First-principles data

Crystal, Symmetry, Theory, Result
ordered YTe0.5S0.5, R-3m, PBEsol, incompressibility 82 GPa
AsAl3N2P2, P3m1, r²SCAN, D_calc 3.216 g/cm^3; ⟨dNN⟩ 2.063 Å; unit cell dimension a 3.269 Å; unit cell dimension c 13.71 Å; average distance from the As site to its 4 nearest neighbors 2.565 Å